Computed values

surface reaction CO2* → CO* + O* over Al-terminated RuAl(100) with a preadsorbed CO density of 11.2 per nm², 1.07 nm² surface supercell; harmonic transition-state theory on rev-vdW-DF2 (remark: this method missed its lab check on clean surfaces' barriers; the layer rearranges into a higher form than its reference, and a lower one may exist); log10 of the reverse rate constant in s⁻¹ at 300 °C, per site at unit coverages 8.9; log10 of the reactive sticking probability at 300 °C, assuming no blocking by the layer -10.2
the reaction H2O* + O* → 2 OH* on Al/Rh-terminated RhAl(110) precovered with 6.9 Al(CH3) per nm², 1.01 nm² cell; harmonic transition-state theory on r²SCAN+rVV10//rev-vdW-DF2 (remark: the same calculation in rev-vdW-DF2 missed its lab check on clean surfaces' barriers; the surface itself rearranges; the layer rearranges into a higher form than its reference, and a lower one may exist; an adsorbed state may be short-lived); log10 of the reverse rate constant in s⁻¹ at 300 °C, per site at unit coverages 3.7
reaction MoCp2* → Mo(cyclo[CCHCHCHCH])(Cp)* + H* on Mo(111); harmonic transition-state theory on optB88-vdW//rev-vdW-DF2 (remark: the same calculation in rev-vdW-DF2 missed its lab check on barriers; an adsorbate's ring lies on the surface, and has nearly left its metal); log10 of the reverse rate constant in s⁻¹ at 300 °C, per site at unit coverages 4.0
reaction Al(EtCp)I* → AlI* + (EtCp)* on Al-terminated NiAl(100); harmonic transition-state theory on optB88-vdW//rev-vdW-DF2 (remark: the same calculation in rev-vdW-DF2 missed its lab check on barriers; the barrier may be far too high, as the path may not begin at the reactant's lowest pose); log10 of the reverse rate constant in s⁻¹ at 300 °C, per site at unit coverages 0.4
reaction Ru(Me-amd)2(CO)2* → Ru(Me-amd)(CO)2* + Me-amd* on Ru(10-15) precovered with 17.7 Si per nm², 1.69 nm² cell, Me-amd: N,N'-dimethylacetamidinate; harmonic transition-state theory on r²SCAN+rVV10//rev-vdW-DF2 (remark: the same calculation in rev-vdW-DF2 missed its lab check on clean surfaces' barriers; the surface itself rearranges; the layer rearranges into a lower form than its reference; the layer is metastable; DFT didn't follow the whole path); log10 of the reverse rate constant in s⁻¹ at 300 °C, per site at unit coverages -19.4
the reaction H2O* + F* → HF* + OH* on Al/Cu-terminated θ-CuAl2(101); harmonic transition-state theory on rev-vdW-DF2 (remark: this method missed its lab check on barriers); log10 of the reverse rate constant in s⁻¹ at 300 °C, per site at unit coverages 12.6
reaction HI* → H* + I* on Ni/Si-terminated NiSi(111) precovered with 6.0 I per nm², 1.16 nm² surface supercell; harmonic transition-state theory on rev-vdW-DF2 (remark: this method missed its lab check on clean surfaces' barriers; the surface itself rearranges; the layer rearranges into a higher form than its reference, and a lower one may exist); log10 of the reverse rate constant in s⁻¹ at 300 °C, per site at unit coverages 4.4
reaction Cu(CF3C(O)CC(CF3)O)(cod)* → Cu(cod)* + CF3C(O)CC(CF3)O* on Cu(111), cod: 1,5-cyclooctadiene; harmonic transition-state theory on r²SCAN+rVV10//rev-vdW-DF2 (remark: the same calculation in rev-vdW-DF2 missed its lab check on barriers; a lower minimum than the products' lies just after the saddle; no saddle, as the path falls straight to the products); log10 of the reverse rate constant in s⁻¹ at 300 °C, per site at unit coverages 12.3
iodine transfer to the surface (TaI2* → TaI* + I*) on Al-terminated Al3Ta(110) with an initial Al adatom density of 17.2 nm⁻², 1.4 nm² surface supercell; harmonic transition-state theory on RPBE//rev-vdW-DF2 (remark: the surface itself rearranges; an adsorbed state may be short-lived; the products may have a lower form, or attract); log10 of the reverse rate constant in s⁻¹ at 300 °C, per site at unit coverages 13.1
O2* dissociation to 2 O* on Ir(111) + 2.5 Me-amd/nm², 1.61 nm² cell, Me-amd: N,N'-dimethylacetamidinate; harmonic transition-state theory on rev-vdW-DF2 (remark: this method missed its lab check on clean surfaces' barriers); log10 of the reverse rate constant in s⁻¹ at 300 °C, per site at unit coverages -5.7
the reaction CO2* → CO* + O* on Rh(111) precovered with 9.9 O per nm², 1.01 nm² cell; harmonic transition-state theory on r²SCAN+rVV10//rev-vdW-DF2 (remark: the same calculation in rev-vdW-DF2 missed its lab check on clean surfaces' barriers; the layer rearranges into a higher form than its reference, and a lower one may exist; the search may have missed a lower arrangement of the layer; the slab's lower magnetic state isn't used); log10 of the reverse rate constant in s⁻¹ at 300 °C, per site at unit coverages 1.0